Simulation summary

ordered Cd0.5Zn0.5O (Pna21), (100) surface by DFT-r2SCAN -> γ_surf 1.0 J m-2
WRuB4 (Pmma), (102) surface by DFT-r2SCAN -> γ_surf 3.3 J m-2
Ge3P5 (C2/m), (20-3) surface by DFT-r2SCAN (remark: may be polar) -> γ_surf 0.4 J m-2
CsGeSe2 (C2/m), (110) surface by r2SCAN+rVV10 -> γ_surf 0.2 J m-2
SiTeSe (I212121), (112) surface by r2SCAN+rVV10 -> γ_surf 0.6 J m-2
Li10Au3Zn4GaAl2As10 (C2), (13-1) surface by DFT-r2SCAN -> γ_surf 0.6 J m-2
LiAlSi2C3 (Cmc21), (110) surface by DFT-r2SCAN (remark: may be polar) -> γ_surf 2.2 J m-2
Sc3ZnAl7Ge (Pmmm), (010) surface by DFT-r2SCAN -> γ_surf 1.3 J m-2
MnFe6Ge2 (P-3m1), (20-23) surface by DFT-r2SCAN -> γ_surf 1.9 J m-2
CaTe (P63/mmc), (10-11) surface by DFT-r2SCAN (remark: may be polar) -> γ_surf 0.6 J m-2
Sc8MoB12O3 (P-3m1), (0001) surface by DFT-r2SCAN -> γ_surf 2.1 J m-2
In2Ge2O7 (Fd-3m), (211) surface by DFT-r2SCAN (remark: perhaps lowered by a distortion) -> γ_surf 1.7 J m-2
Tl2LaBr5 (Pnma), (110) surface by r2SCAN+rVV10 -> γ_surf 0.3 J m-2
half-Heusler TiNiGe (F-43m), (331) surface, NSP calculation by DFT-r2SCAN (remark: may be polar) -> γ_surf 2.4 J m-2
Pb4La4Ti7O24 (P1), (001) surface by DFT-r2SCAN -> γ_surf 0.9 J m-2
Na2BeF4 (Ama2), (010) surface, another cut by DFT-r2SCAN -> γ_surf 0.7 J m-2